Calculated properties

| crystal | space group | case | method | remark | result |
|---|---|---|---|---|---|
| GaP | F-43m | recoiling Ga atom, bonded to 4 P, 144-atom cell at 0 K, kicked along [0.27 -0.77 1], 48° from pointing at a bonded neighbour, on a line that passes 0.9 Å from the Ga atom 3.8 Å ahead | r2SCAN molecular dynamics | - | greatest kinetic energy of any other atom (after a recoil of 6.91 eV) 1.4 eV; greatest kinetic energy of any other atom (after a recoil of 8.29 eV) 1.7 eV; greatest kinetic energy of any other atom (after a recoil of 9.95 eV) 2.2 eV; greatest kinetic energy of any other atom (after a recoil of 11.9 eV) 2.7 eV; greatest kinetic energy of any other atom (after a recoil of 13.1 eV) 1.1 eV; greatest kinetic energy of any other atom (after a recoil of 14.3 eV) 1.2 eV |
| interstitial O near the interface of SiO2 on the polar faces of 4H-SiC | - | 0.4 Å into the amorphous SiO2 from interface 2, the C face, (000-1), of 4H-SiC against SiO2, bonded to 1 C + 1 Si at charge +1, bonded to 3 Si at charge -2 | TASK | one site in one model; the same calculation in HSE06 missed its lab check | effective correlation energy U (charge 0) 4.76 eV; effective correlation energy U (charge -1) -0.35 eV |
| BAs (space group F-43m) doped with 5.7×10²⁰ cm⁻³ Sn occupying 1.56% of the B sublattice | - | periodic dopants in charge state q = 0, undoped lattice parameters from r2SCAN, w/o SOC | TASK on r2SCAN geometries | the same calculation in HSE06 missed its lab check | optical effective mass (undoped host with as many electrons in rigid bands) 0.312 m_e; unscreened plasma energy (undoped host with as many electrons in rigid bands) 1.59 eV |
| NbAl3 | I4/mmm | Mn on Al's site, the lowest of the inequivalent sites, rich limits set by the pure elements or spontaneous vacancies, ignoring other compounds | RPBE on r2SCAN geometries | not checked against measurements | solution energy (Nb-rich, Mn from bulk Mn) 0.28 eV; solution energy (Al-rich, Mn from bulk Mn) 0.83 eV |
| cubic diamond (carbon) | - | N$_{C}$-N$_{C}$ complex, charge +1, spin 1/2, about D3d symmetry, nucleus: C with 4 C at 1.54 Å, 4.36 Å from the atom with the most spin, mean of 6 alike | DD-PBE0 on HSE06 geometries | - | isotropic ¹³C hyperfine coupling a 0.50 MHz; axial ¹³C hyperfine coupling b (A∥ = a + 2b) 0.20 MHz; net spin on the atom (in its Voronoi cell) 0.000 electrons |
| gaseous GaHI | - | name: hydridoiodogallium | binary-encounter-Bethe (BEB) theory on G0W0 levels//ωB97X-D3(BJ) | not checked against measurements | electron energy at the peak of the ionization cross section 56 eV |
| bare InP (110) surface | - | reaction Zn(C2H5)2(g) → ZnC2H5* + C2H5* (dissociative adsorption; ZnC2H5 goes to the P atom and C2H5 to the In atom) at two top atoms that face each other across a trough (bare In and bare P), periodic cell with a 1.47 nm² cross section | r2SCAN+rVV10 | not checked against measurements | adsorption energy before reaction (negative if bound) -1.19 eV; reaction energy (from the separated reactants to the product) -1.13 eV |
| bare β-Si3N4(0001) | - | surface N atom (bonded to 2 Si, and to C of the adsorbate; 0.3 Å below the adsorbate-free surface's top heavy atom; one of 2 alike) beside intact adsorbed Mo(CO)6, coverage 0.67 per nm² | r2SCAN ΔSCF on r2SCAN+rVV10 geometries | its lab check passed, but had no case like this; the surface is metastable, as it has a lower form; at best metastable, as a reacted form is lower | core-level N 1s binding energy (from the vacuum level of the adsorbate-free surface, calibrated to one measured line) 403.94 eV; core-level N 1s binding-energy shift (relative to the substrate's own line) 1.30 eV; initial-state part of the N 1s shift (relative to the substrate's own line) 1.29 eV; final-state (screening) part of the N 1s shift (relative to the substrate's own line) 0.01 eV |
| gas-phase dissociation Zr(NHMe)(NMe2)3⁺ → Zr(NMe2)3⁺ + NHMe | - | - | ωB97M-V//ωB97X-D3(BJ) | not checked against measurements | dissociation energy at 0 K 2.36 eV |
| hydroxylated monoclinic HfO$_{2}$($\bar{1}$11) slab carrying 2.3 bridging and 2.3 terminal OH groups per square nanometer | - | band of the bend of OH bonded to two Hf (the 3rd highest in wavenumber of 4 such; one mode per cell) at the reacting site after the step O-H* + SiH3(NSi2H6) → O-SiH3* + disilazane, lateral cell size 1.3 nm² | r2SCAN+rVV10 | the product may have lower forms | share of the named motion in the band 77 % |
| a-Ga$_{2}$O$_{3}$ | - | O atom (bonded to 3 Ga at 1.85 to 1.88 Å) (the higher in coupling of 2 such), non-defective cell, melt-quench realization 8 | r2SCAN with semicore states | such values missed their lab check; a learned potential made the glass | quadrupole coupling C_Q of ¹⁷O 5.42 MHz |
| self-trapped holes (a peroxide at charge +2) in amorphous In-Ga oxide (In:Ga = 1:5) | - | on atoms within a few angstroms of one oxygen site at the valence band top, originally bonded to gallium at 1.85 and 1.90 Å and indium at 2.23 Å | DD-PBE0 | a learned potential made the glass; not checked against measurements, and a related check on crystals missed; a single hole may be bound too weakly; one site in one model | transition level below conduction band (+2/+1) 2.46 eV; transition level below conduction band (+1/0) 3.12 eV; transition level above valence band (+2/+1) 1.99 eV; transition level above valence band (+1/0) 1.33 eV |